Calculated properties

[DFT (PBEsol)] AlB2-type VB₂ (P6/mmm), O(B) center, 1 of 16 replaced: density of states within about 0.4 eV of the Fermi level = 0.405 states/eV per atom
[DFT (PBEsol)] rhombohedral Gd-Th-Fe compound GdTh₂Fe₉ (R3m): density of states within about 0.4 eV of the Fermi level = 1.192 states/eV per atom, spin polarisation near the Fermi level = -33.33 %, largest spin moment on one atom = 6.713 μB, energy of mixing from ThFe3 and GdFe3 in the R-3m structure = -5.685 meV/atom
[DFT (PBEsol)] alpha-Fe: density of states within about 0.4 eV of the Fermi level = 0.928 states/eV per atom, spin polarisation near the Fermi level = 34.27 %, largest spin moment on one atom = 2.088 μB; vs lab value: ordered moment 2.2 μB (for Fe, polarized neutron diffraction)
[DFT (LDA)] hexagonal TaMoS₂Se₂ (P-6m2), Bi(S) center, 1 of 8 replaced: density of states within about 0.4 eV of the Fermi level = 0.319 states/eV per atom
[rev-vdW-DF2] HfZr3 (P63/mmc), W substituting for Hf, 1 in 6: density of states within about 0.4 eV of the Fermi level = 1.101 states/eV per atom
[PBE+D3(BJ)] hexagonal NbW₃S₈ (niobium tungsten sulfide) (P-6m2): density of states within about 0.4 eV of the Fermi level = 0.188 states/eV per atom
[PBE+D3(BJ)] tetragonal Te (P4/mmm): density of states within about 0.4 eV of the Fermi level = 0.580 states/eV per atom
[PBE+D3(BJ)] orthorhombic P (Cmce), Se(P) center, 1 of 24 replaced: density of states within about 0.4 eV of the Fermi level = 0.176 states/eV per atom
[r²SCAN+rVV10] CoNiSi4 (P4/mmm), Ag substituting for Ni, 1 in 4: density of states within about 0.4 eV of the Fermi level = 0.176 states/eV per atom
[DFT (PBE)] TaNbN (P3m1), V substituting for Ta, 1 in 9: density of states within about 0.4 eV of the Fermi level = 0.443 states/eV per atom
[vdW-DF] trigonal HfZrCN (P3m1): density of states within about 0.4 eV of the Fermi level = 0.317 states/eV per atom
[DFT (PBEsol)] VGe3 (Pm-3n), neutral H interstitial, 32-atom cell: density of states within about 0.4 eV of the Fermi level = 0.650 states/eV per atom, spin polarisation near the Fermi level = -19.43 %, net spin moment of the cell = 11.1 μB
[rev-vdW-DF2] In4Sn3Pb (I-42m): density of states within about 0.4 eV of the Fermi level = 0.528 states/eV per atom
[DFT (PBEsol)] trigonal Ga₆N₅As (P3m1), V(N)⁰ center (site 2 of 5), 36-atom host supercell: density of states within about 0.4 eV of the Fermi level = 0.204 states/eV per atom
[DFT (PBEsol)] Fe2CoNi2 (I4mm), Al substituting for Fe (next to 8 Fe and 4 Ni), 25% Al (remark: doubtful): density of states within about 0.4 eV of the Fermi level = 1.167 states/eV per atom, spin polarisation near the Fermi level = -44.72 %, net spin moment of the cell = 11.9 μB
[DFT (PBE)] monoclinic Si₅C₃Ge₂ (Cm): density of states within about 0.4 eV of the Fermi level = 0.224 states/eV per atom
[DFT (r2SCAN)] C15 CaAl₂ (Fd-3m), Cd(Al) center, 1 of 32 replaced: density of states within about 0.4 eV of the Fermi level = 0.473 states/eV per atom
[DFT (r2SCAN)] Au4Al5Zn3 (P-42m), neutral Al vacancy (site 1 of 4), 24-atom cell: density of states within about 0.4 eV of the Fermi level = 0.319 states/eV per atom
[DFT (PBE)] hexagonal VTaSe₄ (vanadium tantalum selenide) (P-6m2), v(Ta)⁰ center, 24-atom host supercell: density of states within about 0.4 eV of the Fermi level = 0.488 states/eV per atom, spin polarisation near the Fermi level = -14.44 %, net spin moment of the cell = 3.511 μB, largest spin moment on one atom = 1.161 μB
[DFT (PBEsol)] trigonal TaWS₂Se₂ (P3m1), Sc(Ta) center, 1 of 4 replaced: density of states within about 0.4 eV of the Fermi level = 0.273 states/eV per atom
[DFT (PBE)] rhombohedral Nb-Mo-Co compound Nb₂MoCo₉ (R3m): density of states within about 0.4 eV of the Fermi level = 0.960 states/eV per atom
[DFT (r2SCAN)] hexagonal Lu-Al compound LuAl₃ (P6₃/mmc), Cd(Al) center, 1 of 18 replaced: density of states within about 0.4 eV of the Fermi level = 0.341 states/eV per atom
[SCAN] WV3O8 (Pmm2), N substituting for O (site 5 of 6), 12.5% N: density of states within about 0.4 eV of the Fermi level = 0.274 states/eV per atom, spin polarisation near the Fermi level = 83.76 %, net spin moment of the cell = 3.98 μB, largest spin moment on one atom = 1.392 μB
[DFT (PBE)] rhombohedral TaNbCN (R3m), Zr(Nb) center, 1 of 7 replaced: density of states within about 0.4 eV of the Fermi level = 0.307 states/eV per atom
[DFT (PBEsol)] SrAg2 (Imma), La substituting for Sr, 12.5% La: density of states within about 0.4 eV of the Fermi level = 0.457 states/eV per atom
[optB86b-vdW] TaWMo2S8 (Pmm2): density of states within about 0.4 eV of the Fermi level = 0.278 states/eV per atom
[DFT (PBE)] trigonal NiS (nickel sulfide) (P-3m1): density of states within about 0.4 eV of the Fermi level = 0.751 states/eV per atom
[DFT (PBE)] trigonal Si₂CGe (P3m1), As(C) center, 1 of 9 replaced: density of states within about 0.4 eV of the Fermi level = 0.220 states/eV per atom
[DFT (r2SCAN)] rhombohedral Sn₂Ge₅Si (R3m), V(Si)⁰ center, 32-atom host supercell: density of states within about 0.4 eV of the Fermi level = 0.174 states/eV per atom
[DFT (PBE)] monoclinic Sn₂Si₃Ge₅ (Cm): density of states within about 0.4 eV of the Fermi level = 0.085 states/eV per atom
[DFT (r2SCAN)] rutile VO₂, v(V)⁰ center, 24-atom host supercell (remark: doubtful): density of states within about 0.4 eV of the Fermi level = 0.399 states/eV per atom
[rev-vdW-DF2] tetragonal LaRu₂Si₂ (lanthanum ruthenium silicide) (I4/mmm), V(La)⁰ center, 25-atom host supercell: density of states within about 0.4 eV of the Fermi level = 0.503 states/eV per atom